Crystal & Symmetry & System & Method & Scalar surface stress ½ Tr f (positive if tensile) [N/m] \\
\hline
Sr2Al & #12 & (001) facet, Sr termination above Sr and Al & r2SCAN & 0.4 \\
V3Cr3Ga2 & #155 & (10-11) facet, half a layer of V termination above VCrGa & r2SCAN & 1.2 \\
Ni7PtSi8 & P-1 & (010) surface, ending in Ni over Si, Ni and Si & r2SCAN & 1.7 \\
ordered Hf0.5Ti0.5N & #166 & (0001) facet, half a layer of Ti termination above N & r2SCAN & -1.3 \\
ScAlGe & Cmcm & (010) surface, ending in Sc over Ge & r2SCAN & 0.5 \\
1T-NiTe2 & - & (10-10) facet, Te termination above Ni & r²SCAN+rVV10 & 0.7 \\
GeMoO4 & I41md & (110) surface, ending in 2 O over GeMo & r2SCAN & 1.5 \\
Fe3B2 & #127 & (100) facet, Fe termination above B & r2SCAN & 2.5 \\
delta-Cr & - & (111) facet, half a layer of Cr termination above Cr & r2SCAN & 3.4 \\
LaRhSn & #189 & (10-10) facet, La termination above Rh & r2SCAN & 1.0 \\
C17H9Cl2NO3Pb & P-1 & (100) surface, ending in H over Cl & r²SCAN+rVV10 & 0.1 \\
CoSc7I12 & #148 & (10-10) facet, I termination above I, I (out of ScI), Sc (out of ScI), I, Sc, I, I, Sc and CoSc & r²SCAN+rVV10 & 0.0 \\